Computed values

Task: estimate the rev-vdW-DF2 result for the reaction Mo(C6H6)(CO)3* + O* → Mo(cyclo[CCHCHCHCHCH])(CO)3* + OH* on Mo(110) (remark: this method missed its lab check).
Answer: activation barrier from reactants adsorbed at infinite separation 2.45 eV

Q: What does r2SCAN+rVV10//rev-vdW-DF2 give for the reaction Ru(cymene)(tmm)* + O* → Ru(cymene)* + CH2C(CH2)CH2O* on Ru(0001) precovered with 7.5 O per nm² (1.59 nm² cell, cymene: p-cymene, tmm: trimethylenemethane) (remark: the same calculation in rev-vdW-DF2 missed its lab check on clean surfaces' barriers; only an estimate, as no saddle converged)?
A: The activation barrier from reactants adsorbed at infinite separation is 0.73 eV.